Computed values

Calculations on cesium gallium rhenium oxide (CsGaRe2O6) (P4/mmm, no. 123) ((001) plane strained biaxially by -3%) with PBEsol (remark: doubtful) yield a total energy per atom referenced to zero strain of 32.25 meV per atom. Calculations on Hf2SnSiO8 (I-4m2, no. 119) ((001) plane strained biaxially by -1%) with PBEsol yield a total energy per atom referenced to zero strain of 2.810 meV per atom and a mean in-plane normal stress in the tension-positive convention of -3.708 GPa. With PET-OMat-S (machine-learned potential), we obtain for intermetallic La2CoNi7Zn2 (P-6m2, no. 187) (+3% equibiaxial strain in (0001), other strain components zero) a total energy per atom referenced to zero strain of 20.77 meV per atom and a mean in-plane normal stress in the tension-positive convention of 6.916 GPa. Calculations on ruthenium cobalt platinum silicide (RuCo2PtSi8) (R3m, no. 160) ((0001) plane strained biaxially by -3%) with SevenNet-0 (machine-learned potential) yield a total energy per atom referenced to zero strain of 8.316 meV per atom and a mean in-plane normal stress in the tension-positive convention of -3.305 GPa. With MACE-MPA-0 (machine-learned potential), we obtain for rubidium potassium platinum iodide (RbKPtI6) (F-43m, no. 216) (under uniaxial strain of +1.5% in the [111] direction) a total energy per atom referenced to zero strain of 0.372 meV per atom and a uniaxial stress (+ tensile, − compressive) of 0.193 GPa. Calculations on rock-salt SnSe (Fm-3m) (-2% biaxial strain in the (001) plane) with PBEsol yield a total energy per atom referenced to zero strain of 11.93 meV per atom and a mean in-plane normal stress in the tension-positive convention of -3.598 GPa. Calculations on indium aluminum nitride (InAl2N3) (P3m1, no. 156) ((0001) plane strained biaxially by -4.5%) with PBEsol yield a total energy per atom referenced to zero strain of 62.96 meV per atom and a mean in-plane normal stress in the tension-positive convention of -19.73 GPa. With MACE-MPA-0 (machine-learned potential), we obtain for Ga5AlN5P (P3m1, no. 156) (applied [1-100]–[11-20] shear of +2.25%) a total energy per atom referenced to zero strain of 1.503 meV per atom and a shear stress of 1.683 GPa. Calculations on strontium lead titanium oxide (SrPbTi2O6) (I-42m, no. 121) ((001) plane strained biaxially by +4.5%) with PBEsol yield a total energy per atom referenced to zero strain of 43.96 meV per atom and a mean in-plane normal stress in the tension-positive convention of 12.72 GPa. Calculations on In4PAs3 (R3m, no. 160) ((0001) plane strained biaxially by +4.5%) with PET-OMat-S (machine-learned potential) yield a total energy per atom referenced to zero strain of 35.92 meV per atom and a mean in-plane normal stress in the tension-positive convention of 4.089 GPa. With PBE, we obtain for scandium orthotantalate (Pnc2, no. 30) (under uniaxial strain of -0.8% in the [001] direction) a total energy per atom referenced to zero strain of 0.386 meV per atom and a uniaxial stress (+ tensile, − compressive) of -1.303 GPa. With PBE, we obtain for a 2D sheet of aluminium nitride (uniaxial strain of +1.6% parallel to the shortest primitive vector, no Poisson relaxation) a total energy per atom referenced to zero strain of 4.719 meV per atom and a σ_2D (uniaxial, tensile positive) of 2.208 N/m. With PET-MAD-S 1.6 (machine-learned potential), we obtain for tungsten vanadium carbide (WVC2) (Pmm2, no. 25) ((100) plane strained biaxially by -0.75%) a total energy per atom referenced to zero strain of 2.363 meV per atom and a mean in-plane normal stress in the tension-positive convention of -5.051 GPa. Calculations on zirconium orthogermanate (Cmmm, no. 65) ([100] axis strained by +3%, remaining dimensions unchanged) with LDA yield a total energy per atom referenced to zero strain of 12.94 meV per atom and a uniaxial stress (+ tensile, − compressive) of 12.28 GPa. With PBEsol, we obtain for spinel trisilicon tetranitride ((110) plane strained biaxially by +0.8%) a total energy per atom referenced to zero strain of 2.391 meV per atom and a mean in-plane normal stress in the tension-positive convention of 6.020 GPa. With PET-MAD-S 1.6 (machine-learned potential), we obtain for a 2D sheet of zinc mercury bromide (ZnHgBr4) (biaxially strained in plane by +2.4%) a total energy per atom referenced to zero strain of 7.021 meV per atom and an average in-plane stress σ_2D (+ tensile, − compressive) of 1.007 N/m. With PET-OMAD-S+D3(BJ) (machine-learned potential), we obtain for GaAlNP (P3m1, no. 156) (+2% equibiaxial strain in (0001), other strain components zero) a total energy per atom referenced to zero strain of 9.312 meV per atom and a mean in-plane normal stress in the tension-positive convention of 4.933 GPa. With PBEsol, we obtain for Ge3Si5 (Cmm2, no. 35) (under uniaxial strain of -0.8% in the [010] direction) a total energy per atom referenced to zero strain of 0.629 meV per atom and a uniaxial stress (+ tensile, − compressive) of -1.182 GPa. Calculations on β-Sn (I41/amd) (-1% biaxial strain in the (001) plane) with GFN1-xTB (tight binding) yield a total energy per atom referenced to zero strain of 3.676 meV per atom and a mean in-plane normal stress in the tension-positive convention of -2.728 GPa. Calculations on zirconium niobium nitride (ZrNbN2) (I4_1/amd, no. 141) ((001) plane strained biaxially by +3%) with PET-OMAD-S (machine-learned potential) yield a total energy per atom referenced to zero strain of 35.25 meV per atom and a mean in-plane normal stress in the tension-positive convention of 15.79 GPa. Calculations on 4H-zinc monosulfide (P6_3mc, no. 186) ((0001) plane strained biaxially by +1.5%) with Stillinger-Weber (force field) yield a total energy per atom referenced to zero strain of 2.554 meV per atom and a mean in-plane normal stress in the tension-positive convention of 1.375 GPa. With LDA, we obtain for a 2D sheet of zirconium tin sulfide (ZrSnS4) (biaxially strained in plane by +1%) a total energy per atom referenced to zero strain of 1.558 meV per atom and an average in-plane stress σ_2D (+ tensile, − compressive) of 0.827 N/m. Calculations on Ni2In-type FeNiGe ((11-20) plane strained biaxially by +1.6%) with MACE-MPA-0 (machine-learned potential) yield a total energy per atom referenced to zero strain of 4.096 meV per atom and a mean in-plane normal stress in the tension-positive convention of 3.201 GPa. With SevenNet-0 (machine-learned potential), we obtain for a 2D sheet of hafnium titanium tin sulfide (Hf2TiSnS8) (biaxially strained in plane by +1.6%) a total energy per atom referenced to zero strain of 4.342 meV per atom and an average in-plane stress σ_2D (+ tensile, − compressive) of 1.123 N/m.